First-principles data

Crystal & Symmetry & Method & Remark & Result \\
\hline
NiAs-type BiRh & - & r²SCAN & metallic, and in good metals electrons carry most of the heat & Wiedemann-Franz electronic thermal conductivity κ$_{el}$ at room temperature in PBEsol with spin-orbit coupling 23 W/mK; Pugh ratio (K/G) 2.77; longitudinal elastic wave velocity (v$_{l}$) 3.92 km s⁻¹; sound velocity v$_{T}$ (shear mode) 1.94 km s⁻¹; average sound velocity 2.17 km s⁻¹; Debye characteristic temperature 235 K; minimum lattice thermal conductivity 0.57 W/mK \\
CaIn & Pm$\bar{3}$m, No. 221 & r²SCAN & metallic, and in good metals electrons carry most of the heat & electronic heat conductivity λ$_{e}$ at room temperature by the Wiedemann–Franz–Lorenz law 35 W/mK; Pugh ratio (K/G) 1.85; longitudinal elastic wave velocity (v$_{l}$) 3.79 km s⁻¹; sound velocity v$_{T}$ (shear mode) 2.12 km s⁻¹; average sound velocity 2.36 km s⁻¹; Debye characteristic temperature 231 K; minimum lattice thermal conductivity 0.48 W/mK \\
IrTi$_{3}$Zr$_{2}$ & R$\bar{3}$m, No. 166 & r²SCAN & metallic, and in good metals electrons carry most of the heat & electronic heat conductivity λ$_{e}$ at room temperature by the Wiedemann–Franz–Lorenz law 13 W/mK; Pugh ratio (K/G) 2.47; longitudinal elastic wave velocity (v$_{l}$) 5.28 km s⁻¹; sound velocity v$_{T}$ (shear mode) 2.71 km s⁻¹; average sound velocity 3.03 km s⁻¹; Debye characteristic temperature 342 K; minimum lattice thermal conductivity 0.86 W/mK \\
N$_{6}$Zr$_{5}$ & C2/m, No. 12 & r²SCAN & metallic, and in good metals electrons carry most of the heat & electronic contribution to the thermal conductivity (WF law, PBEsol, 300 K) 22 W/mK; Pugh ratio (K/G) 1.50; longitudinal elastic wave velocity (v$_{l}$) 8.10 km s⁻¹; sound velocity v$_{T}$ (shear mode) 4.81 km s⁻¹; average sound velocity 5.33 km s⁻¹; Debye characteristic temperature 677 K; minimum lattice thermal conductivity 1.8 W/mK \\
YNiBC & P4/nmm & r²SCAN & metallic, and in good metals electrons carry most of the heat & electronic heat conductivity λ$_{e}$ at room temperature by the Wiedemann–Franz–Lorenz law 43 W/mK; Pugh ratio (K/G) 1.80; longitudinal elastic wave velocity (v$_{l}$) 7.08 km s⁻¹; sound velocity v$_{T}$ (shear mode) 4.00 km s⁻¹; average sound velocity 4.45 km s⁻¹; Debye characteristic temperature 578 K; minimum lattice thermal conductivity 1.6 W/mK \\
As$_{2}$CsRu$_{2}$ & I4/mmm, No. 139 & r²SCAN & metallic, and in good metals electrons carry most of the heat & electronic heat conductivity λ$_{e}$ at room temperature by the Wiedemann–Franz–Lorenz law 23 W/mK; Pugh ratio (K/G) 1.85; longitudinal elastic wave velocity (v$_{l}$) 3.36 km s⁻¹; sound velocity v$_{T}$ (shear mode) 1.88 km s⁻¹; average sound velocity 2.09 km s⁻¹; Debye characteristic temperature 215 K; minimum lattice thermal conductivity 0.47 W/mK \\
ScSe (scandium monoselenide) & P6$_{3}$/mmc, No. 194 & r²SCAN & metallic, and in good metals electrons carry most of the heat & electronic heat conductivity λ$_{e}$ at room temperature by the Wiedemann–Franz–Lorenz law 21 W/mK; Pugh ratio (K/G) 1.65; longitudinal elastic wave velocity (v$_{l}$) 5.62 km s⁻¹; sound velocity v$_{T}$ (shear mode) 3.25 km s⁻¹; average sound velocity 3.61 km s⁻¹; Debye characteristic temperature 391 K; minimum lattice thermal conductivity 0.90 W/mK \\
AgAl$_{4}$Au$_{3}$Y$_{2}$ & P$\bar{4}$m2, No. 115 & r²SCAN & metallic, and in good metals electrons carry most of the heat & electronic heat conductivity λ$_{e}$ at room temperature by the Wiedemann–Franz–Lorenz law 44 W/mK; Pugh ratio (K/G) 2.72; longitudinal elastic wave velocity (v$_{l}$) 4.40 km s⁻¹; sound velocity v$_{T}$ (shear mode) 2.18 km s⁻¹; average sound velocity 2.45 km s⁻¹; Debye characteristic temperature 271 K; minimum lattice thermal conductivity 0.67 W/mK \\
ScWC2 & R-3m & r²SCAN & metallic, and in good metals electrons carry most of the heat & electronic heat conductivity λ$_{e}$ at room temperature by the Wiedemann–Franz–Lorenz law 10 W/mK; Pugh ratio (K/G) 1.37; longitudinal elastic wave velocity (v$_{l}$) 7.51 km s⁻¹; sound velocity v$_{T}$ (shear mode) 4.56 km s⁻¹; average sound velocity 5.04 km s⁻¹; Debye characteristic temperature 673 K; minimum lattice thermal conductivity 1.9 W/mK \\
AlNi$_{6}$Zr & P4/mmm, No. 123 & r²SCAN & metallic, and in good metals electrons carry most of the heat & electronic heat conductivity λ$_{e}$ at room temperature by the Wiedemann–Franz–Lorenz law 41 W/mK; Pugh ratio (K/G) 2.19; longitudinal elastic wave velocity (v$_{l}$) 6.17 km s⁻¹; sound velocity v$_{T}$ (shear mode) 3.29 km s⁻¹; average sound velocity 3.67 km s⁻¹; Debye characteristic temperature 479 K; minimum lattice thermal conductivity 1.4 W/mK \\
Cu$_{5}$Mg & P$\bar{6}$2m, No. 189 & r²SCAN & metallic, and in good metals electrons carry most of the heat & electronic heat conductivity λ$_{e}$ at room temperature by the Wiedemann–Franz–Lorenz law 190 W/mK; Pugh ratio (K/G) 2.71; longitudinal elastic wave velocity (v$_{l}$) 4.76 km s⁻¹; sound velocity v$_{T}$ (shear mode) 2.37 km s⁻¹; average sound velocity 2.65 km s⁻¹; Debye characteristic temperature 341 K; minimum lattice thermal conductivity 0.98 W/mK \\
Fe2Co3 & I4/mmm & r²SCAN & metallic, and in good metals electrons carry most of the heat & electronic contribution to the thermal conductivity (WF law, PBEsol, 300 K) 290 W/mK; Pugh ratio (K/G) 1.67; longitudinal elastic wave velocity (v$_{l}$) 6.54 km s⁻¹; sound velocity v$_{T}$ (shear mode) 3.78 km s⁻¹; average sound velocity 4.19 km s⁻¹; Debye characteristic temperature 556 K; minimum lattice thermal conductivity 1.6 W/mK \\
TiZnGaAl & Pmmm & r²SCAN & metallic, and in good metals electrons carry most of the heat & electronic heat conductivity λ$_{e}$ at room temperature by the Wiedemann–Franz–Lorenz law 100 W/mK; Pugh ratio (K/G) 1.39; longitudinal elastic wave velocity (v$_{l}$) 6.29 km s⁻¹; sound velocity v$_{T}$ (shear mode) 3.81 km s⁻¹; average sound velocity 4.21 km s⁻¹; Debye characteristic temperature 509 K; minimum lattice thermal conductivity 1.3 W/mK \\
AuCaGa$_{6}$ & P4/mmm, No. 123 & r²SCAN & metallic, and in good metals electrons carry most of the heat & electronic contribution to the thermal conductivity (WF law, PBEsol, 300 K) 31 W/mK; Pugh ratio (K/G) 5.39; longitudinal elastic wave velocity (v$_{l}$) 3.49 km s⁻¹; sound velocity v$_{T}$ (shear mode) 1.35 km s⁻¹; average sound velocity 1.53 km s⁻¹; Debye characteristic temperature 169 K; minimum lattice thermal conductivity 0.48 W/mK \\
Cu$_{3}$Ni & P4/mmm, No. 123 & r²SCAN & metallic, and in good metals electrons carry most of the heat & electronic heat conductivity λ$_{e}$ at room temperature by the Wiedemann–Franz–Lorenz law 240 W/mK; Pugh ratio (K/G) 2.90; longitudinal elastic wave velocity (v$_{l}$) 5.32 km s⁻¹; sound velocity v$_{T}$ (shear mode) 2.58 km s⁻¹; average sound velocity 2.90 km s⁻¹; Debye characteristic temperature 387 K; minimum lattice thermal conductivity 1.2 W/mK \\
ordered Ta$_{0.5}$Nb$_{0.5}$W$_{2}$ & P$\bar{3}$m1, No. 164 & r²SCAN & metallic, and in good metals electrons carry most of the heat & electronic heat conductivity λ$_{e}$ at room temperature by the Wiedemann–Franz–Lorenz law 180 W/mK; Pugh ratio (K/G) 2.49; longitudinal elastic wave velocity (v$_{l}$) 4.98 km s⁻¹; sound velocity v$_{T}$ (shear mode) 2.55 km s⁻¹; average sound velocity 2.85 km s⁻¹; Debye characteristic temperature 334 K; minimum lattice thermal conductivity 0.87 W/mK \\